Na3Zr2Sn2N5 (R3m) | HSE06 | calculated lowest direct bandgap 1.90 eV